First-principles data

## a-GaZnO (Ga:Zn = 1:5), O atom (bonded to 4 Zn; 3.62 Å from the defect) at an O vacancy holding two H (charge +2; as one H on metal and a hydroxyl; the missing O was bonded to 2 Ga and 1 Zn; nearest metals Ga at 1.7 Å, Zn at 2.0 Å, Ga at 2.9 Å, Zn at 3.0 Å and Ga at 3.3 Å)
DFT (r2SCAN) results
remark: not checked against measurements; a learned potential made the glass; without the cell's charged background, about 0.2 eV higher per unit of positive charge; with the core hole its sign may differ
O 1s XPS binding energy shift (initial-state approximation) referenced to the mean of all O sites in the defect-free film: -0.25 eV
initial-state O 1s core-level binding energy shift relative to the same atom in the defect-free structure: 0.19 eV

## HfF4···GeH3 pre-reaction complex for gas-phase abstraction leading to HfF3 + GeH3F, doublet spin state
ωB97X-D3(BJ) results
molar entropy at 298 K and 1 bar referenced to the isolated reactants: -119.2 J/(mol K)
length of the additional Hf-Ge bond between the two reactants: 3.18 Å
Hf-Ge MBO (additional reactant–reactant bond): 0.20
net charge of the first reactant fragment from Hirshfeld population analysis: -0.17 e
excess of spin-up over spin-down electrons on the first reactant's atoms: 0.24

## W(110) bearing 0.5 ML O at threefold hollow sites in a (2×1) arrangement, band of the Hf-Cl stretch of Cl bonded to Hf and W (mixed with the W-O stretch of O bonded to Hf and two W; one mode per cell) at the reacting site after the step HfCl4 → HfCl3* + Cl*, 1.1 nm² supercell
DFT (PBEsol) results
remark: not checked against measurements; the product may have lower forms
IR intensity per cell with the field normal to the surface: 1.7 km/mol

## bare hexagonal La2O3(0001), reaction LaCl3* + PMe3(g) → LaCl3(PMe3)* at a top La atom (originally bonded to 6 O), 1.20 nm² cell
RPBE//r2SCAN+rVV10 results
remark: not checked against measurements; a state may be metastable
ligand uptake energy (negative = exothermic): 0.16 eV